DFT results

crystal; case; theory; remark; ΔBE(In 3d) relative to the In mean in the defect-free film [eV]
amorphous InGaZnO4 generated with a cooling rate of 270 K/ps; "In atom (with a share of the trapped electrons; neighbours O at 2.22, 2.32 and 2.52 Å; nearest metal Zn at 3.06 Å; 3.89 Å from the defect) at interstitial H (charge -1; as a hydroxyl; nearest metals Zn at 2.4 Å, Ga at 2.4 Å, Ga at 2.8 Å, Ga at 3.4 Å and Ga at 3.6 Å)"; r2SCAN ΔSCF; "not checked against measurements; a learned potential made the glass; metals trap two of the electrons, and in HSE06 such forms are almost never as stable as charge +1; includes a lasting rearrangement of the glass; without the cell's charged background, about 0.2 eV higher per unit of positive charge"; -0.18